Calculated properties

ZrIrAs (P31m), Si substituting for As (next to 3 Ir and 6 Zr), 1 in 9 by r2SCAN meta-GGA -> lattice constant a 6.571 angstrom, lattice constant c 4.007 angstrom, mean dopant-site bond length (CN = 9) 2.667 angstrom, ΔV/V (per-atom volumes) -0.371 %
Cu₅Rh₂ (P1̄, #2) by r2SCAN meta-GGA -> lattice constant a 4.451 angstrom, unit-cell edge length b 6.136 angstrom, lattice constant c 6.751 angstrom
orthorhombic perovskite lanthanum gallate by HSE06 hybrid DFT -> lattice constant a 5.507 angstrom, unit-cell edge length b 7.782 angstrom, lattice constant c 5.504 angstrom [observed: a = 3.875 Å (perovskite, on the paper's own axes)]
O₈Ti₃Zn₂ (C2/m, #12) by HSE06 hybrid DFT -> lattice constant a 10.24 angstrom, unit-cell edge length b 5.988 angstrom, lattice constant c 5.064 angstrom
In2Al3Sb5 (Cm), Hg substituting for In, 1 in 6 by r2SCAN meta-GGA -> lattice constant a 7.711 angstrom, unit-cell edge length b 22.38 angstrom, lattice constant c 4.448 angstrom, mean dopant-site bond length (CN = 4) 2.784 angstrom, ΔV/V (per-atom volumes) -0.358 %
Fe₆GaMn (P6̄m2, #187) by GGA-PBEsol (remark: doubtful) -> lattice constant a 4.991 angstrom, lattice constant c 4.005 angstrom
MgY3N (Pm-3m) by r2SCAN meta-GGA -> lattice constant a 4.880 angstrom
A15 AuTa₃ (Pm3̄n, #223), copper substituting for tantalum, 1 of 24 replaced by r2SCAN meta-GGA -> lattice constant a 5.194 angstrom, mean dopant-site bond length (CN = 14) 3.000 angstrom, ΔV/V (per-atom volumes) -0.920 %